Q: What does DFT-PBEsol give for the (100) surface of SrSiAs2O8 (space group C2/m) (11.8 Å film)?
A: The workfunction is 7.26 eV.